Calculated properties

| Compound | Symmetry | System | Functional | Remark | Result |
|---|---|---|---|---|---|
| gaseous iPrOH | - | name: isopropanol | binary-encounter-Bethe (BEB) theory on Hartree-Fock orbitals with an ωB97M-V threshold | not checked against measurements | electron-impact total ionization cross section (TICS) at 12 eV 0.151 Å²; electron-impact total ionization cross section (TICS) at 15 eV 0.684 Å²; electron-impact total ionization cross section (TICS) at 20 eV 2.63 Å²; electron-impact total ionization cross section (TICS) at 30 eV 5.85 Å²; electron-impact total ionization cross section (TICS) at 50 eV 8.81 Å²; electron-impact total ionization cross section (TICS) at 70 eV 9.62 Å² |
| β-Si3N4(0001) with surface densities of 6.0 NH2/nm² and 6.0 NH/nm² | - | etch step (*N)2(*NH)Si(NH2) + HF(g) → (*N)2SiF(NH2)···*NH2 (HF adding across the Si-N back bond (to *NH)), 1.50 nm^2 surface supercell | r2SCAN+rVV10 | the saddle covers only part of the step | ΔZPE of activation from the adsorbed state 0.03 eV; difference in zero-point vibrational energy between the transition state and the separated reactants 0.10 eV |
| clean (110) surface of molybdenum | - | reaction [O]* + MoO2Cl2 → Cl* + [O]MoO2Cl* at a full inhibitor layer of acetic acid (bound by AcOH → C2H3O* + O* + ½ H2; 3.9 per nm²), simulation cell cross-section 1.54 nm² | rev-vdW-DF2//r2SCAN+rVV10 | not checked against measurements | adsorbed-product state energy with respect to the isolated reactants -1.24 eV; overall reaction energy, separated reactants to separated products 3.74 eV |
| pristine anatase TiO2(101) | - | 1.16 nm^2 surface supercell | HSE06//r2SCAN+rVV10 | - | HOMO level of the slab's upper half relative to vacuum -8.47 eV; LUMO level of the upper half of the slab relative to vacuum -4.59 eV |
| wurtzite Al0.67Sc0.33N with In on 2.08% of the cation sites | - | stress-free, one quasi-random Al31Sc16InN48 cell, single domain | DFT-r2SCAN | not checked against measurements | piezoelectric constant e33 2.39 C m⁻²; piezoelectric constant e31 -0.70 C m⁻²; piezoelectric constant e15 -0.24 C m⁻²; e31,f -2.17 C m⁻² |
| amorphous InGaZnO4 (cooled at 270 K/ps) | - | Zn atom (bonded to 5 O at 1.97 to 2.43 Å), defect-free, quenched sample 7 | DFT-r2SCAN | such values missed their lab check; a learned potential made the glass | zinc-67 quadrupolar coupling C_Q 19.0 MHz; asymmetry parameter η of the electric field gradient tensor 0.77 |
| the aqueous conversion of [Pb(NH2OH)(H2O)5]²⁺ (distorted pentagonal pyramidal, singlet, ligand bound by 1 O on N, protonated at amine N) to [Pb(NH2OH)(H2O)3]²⁺ (seesaw, singlet, ligand bound by 1 O on N, protonated at amine N) | - | balanced by liquid water; ligand, in any protonation state: hydroxylamine | ωB97M-V/SMD//B3LYP-D4 with no outer waters | not checked against measurements | standard Gibbs free energy change at 25 °C -10.9 kJ mol⁻¹ |
| amorphous In-Ga mixed oxide with a molar In-to-Ga ratio of 2:1 | - | In atom (bonded to 6 O at 2.09 to 2.49 Å), pristine structure from quench run 1 | LAK on r2SCAN geometries | such values missed their lab check, which had only other elements; a learned potential made the glass | C_Q(¹¹⁵In) 223 MHz |
| zincblende InAs | F4̄3m | erbium dopant on an indium site, electrically neutral | HSE06 (partly with r2SCAN force constants) + T-matrix and Boltzmann transport | the same calculation in r2SCAN missed its lab check | 300 K lattice thermal conductivity at a defect density of 1E17 cm-3 27.2 W m⁻¹ K⁻¹; κ_lat(300 K) at a defect concentration of 1×10¹⁸ cm⁻³ 26.7 W m⁻¹ K⁻¹; phononic thermal conductivity at 300 K with 1 × 10¹⁹ defects per cubic centimetre 23.3 W m⁻¹ K⁻¹; lattice thermal conductivity at 300 K for a defect concentration of 1 × 10²⁰ cm⁻³ 14.8 W m⁻¹ K⁻¹; kL (300 K, defect conc. 1e21 cm⁻³) 7.25 W m⁻¹ K⁻¹ |
| fcc Cu(111) coated with a thin Ru film made by melt-and-quench | - | layer areal density 30 atoms/nm², average of 2 samples, 89 Å² in-plane cell | PBEsol + Boltzmann transport | the same calculation in r2SCAN missed its lab check; a learned potential made the layer; so thin a layer can crystallize, which makes the result depend on the cell | 1 − p, with p the Fuchs specularity parameter (0 for specular reflection) 0.708; surface-scattering contribution to the resistivity–thickness product per surface, thick-film limit 8.18 μΩ cm nm |
| W self-adatom on W(110) with 25 at.% Ga in the outermost layer | - | - | DFT-PBEsol | the same calculation in r2SCAN+rVV10 missed its lab check on metal adatoms; the added element's arrangement is assumed | ΔE_ads from the free atom (negative = exothermic) -7.184 eV |
| polar orthorhombic (Pca21) Hf0.5Zr0.5O2 with Sr on 6.25% of the cation sites and compensating vacancies on 3.12% of the O sites | - | coherently strained (111) film, +2% biaxial, disorder represented by one Hf15Zr15Sr2O62 quasirandom cell, single ferroelectric domain, 1-axis long, 3-axis parallel to the fluorite-referenced polarization | r2SCAN+rVV10 | not checked against measurements | piezoelectric constant e33 -1.51 C m⁻²; piezoelectric constant e31 -1.79 C m⁻²; piezoelectric constant e32 -2.50 C m⁻²; piezoelectric constant e15 -0.46 C m⁻²; piezoelectric constant e24 0.55 C m⁻² |
| gas-phase reaction NiCp2 + HF → NiCpF + CpH | - | - | transition-state theory on ωB97M(2)//PBE0-D3(BJ) | not checked against measurements; far from the other functionals; the barrier from the reactants' complex may be much higher | log10 of the pseudo-first-order rate coefficient (s⁻¹) at 200 °C under 100 Pa of the co-reactant -7.6; log10 of the pseudo-first-order rate coefficient (s⁻¹) at 300 °C under 100 Pa of the co-reactant -5.6; log10 of the pseudo-first-order rate coefficient (s⁻¹) at 400 °C under 100 Pa of the co-reactant -4.2 |
| wurtzite ZnO with uncompensated vacancies on 6.25% of the O sites | - | stress-free, Zn48O45 cell, lowest unconstrained path found for polarization reversal in 48 formula units | r2SCAN+rVV10 | - | VTS per cation 23.13 Å^3; axial ratio c/a at the transition state 1.600; computed band gap (at the transition state) 2.1 eV |
| reaction RhH(PF3)4(g) + 9/4 O2(g) → Rh(s) + 4 POF3(g) + 1/2 H2O(g) | - | - | ωB97M(2) with measured sublimation enthalpies | the same calculation in ωB97M-V missed its lab check | enthalpy of reaction at 298 K -10.94 eV |
| gas-phase dissociative ionization e⁻ + Zr(CH2tBu)Cl3 → ZrCl3 + CH2tBu⁺ (rearranged) + 2 e⁻ | - | - | ωB97M-V//ωB97X-D3(BJ) | not checked against measurements | 0 K thermochemical limit for the reaction 9.27 eV |
| gas-phase dissociative ionization e⁻ + Ga(NHMe) → Ga⁺ + NHMe + 2 e⁻ | - | - | CCSD(T)//ωB97X-D3(BJ) | not checked against measurements | 0 K thermochemical limit for the reaction 9.36 eV |
| monoclinic HfO2 | - | pair made of silicon substituting for hafnium and interstitial nitrogen (Si_Hf–N_i), charge -1, on the O site with 4 Hf at 2.14 to 2.25 Å, atom: Si with 3 O at 1.65 to 1.70 Å and 1 N at 1.76 Å, part of the defect | r2SCAN ΔSCF | such values missed their lab check; the frozen core may make Si's shifts 10 to 20% too large | Si 2p core-level binding energy shift relative to substitutional Si on the Hf site in charge state 0 -0.83 eV; initial-state term of ΔEB(Si 2p) (reference: Si on the Hf site, defect charge 0) -0.70 eV; core-hole screening contribution to the Si 2p binding-energy shift with respect to substitutional Si_Hf with charge 0 -0.13 eV |
| Al2O3 | R-3c | α-Al2O3 structure type, tensile axis ∥ [10-10], other σij = 0 | DFT-r2SCAN | - | lateral strain in the [-12-10] direction at 10.8% elongation -3.8 %; lateral strain in the [-12-10] direction at 12.5% elongation -4.7 % |
| D022 Al3Nb | I4/mmm | single-crystalline D0_22 phase, (100) top surface, I ∥ [010], specularity parameter p = 0 at all surfaces | r2SCAN + a Boltzmann size-effect model | not checked against measurements; its bulk resistivity comes from a calculation that missed its lab check | electrical resistivity as a 5 nm thin film at 295 K 110 μΩ cm; electrical resistivity as a 10 nm thin film at 295 K 72.3 μΩ cm; electrical resistivity as a 20 nm thin film at 295 K 50.2 μΩ cm |
| the gas-phase dissociative ionization e⁻ + Rh(OAc)3 → Rh(OAc)2 + OAc⁺ (rearranged) + 2 e⁻ | - | - | r2SCAN-D4//ωB97X-D3(BJ) | not checked against measurements | 0 K thermochemical limit for the reaction 11.08 eV |
| the gas-phase dissociation IrCp(C2H4)(CO) → IrCp(C2H4) + CO | - | - | B2GP-PLYP-D3(BJ)//ωB97X-D3(BJ) | not checked against measurements | ΔE_diss(0 K) 2.85 eV |
| isolated neutral V–Y diatomic system | - | lowest of the calculated electronic states | scalar-relativistic r2SCAN | - | HOMO energy at 1.2 Å -3.89 eV; HOMO energy at 1.3 Å -3.53 eV; HOMO energy at 1.4 Å -3.18 eV; HOMO energy at 1.5 Å -2.82 eV; HOMO energy at 1.6 Å -2.63 eV; HOMO energy at 1.8 Å -3.24 eV |
| intermediate of the gas-phase ligand exchange Ir(acac)(CO)2 + SiH2I2 → IrI(CO)2 + SiH2IOC(CH3)(CHC(CH3)(O)) | - | singlet, with both the old and the new bonds; acac: acetylacetonate | ωB97X-D3(BJ) | - | Si–O separation for the bond created by the reaction 1.84 Å; Mayer bond order (MBO) of the Si–O bond created during the reaction 0.61 |